DFT results

RPBE//r²SCAN+rVV10 gives the etch step (*O)3Si(OH) + H2O(g) → (*O)2Si(OH)2 + *OH (H2O breaking the Si-O back bond, with a neighbouring group of the surface as the proton's relay) on amorphous SiO₂ surface with 1.4 free OH/nm² (at the Si atom initially coordinated to four O atoms at 1.62, 1.64, 1.64 and 1.66 Å, breaking the 1.64 Å bond, 1.45 nm² supercell) (remark: r2SCAN+rVV10 missed its lab check on barriers; a higher saddle may lie on the way; one patch of a glass that a learned potential made; one site of one small amorphous model; other bonds change too; the barrier may be largely the molecule's release from another site; the surface is metastable, as it has a lower form) an activation barrier (from the adsorbed state) of 2.48 eV, a transition-state energy (relative to the separated reactants) of 1.92 eV and a reverse barrier of 1.95 eV.